First-principles data

compound; space group; case; theory; result
ordered W0.5Mo0.5STe; #187; +1% biaxial strain parallel to (10-10); rev-vdW-DF2; "unit-cell edge length c 13.34 Å; crystal density 7.661 g cm⁻³; mean nearest-neighbor separation 2.580 Å; smallest first-neighbour distance of tungsten 2.712 Å; maximum first-shell bond length around tungsten 2.719 Å; strain perpendicular to the (10-10) plane -0.427 %"
Pb2AlNbO6; #123; -1% biaxial strain parallel to (100); PBE; "unit-cell edge length c 7.812 Å; crystal density 8.462 g cm⁻³; mean nearest-neighbor separation 2.091 Å; smallest first-neighbour distance of niobium 1.972 Å; maximum first-shell bond length around niobium 2.007 Å; strain perpendicular to the (100) plane 0.739 %"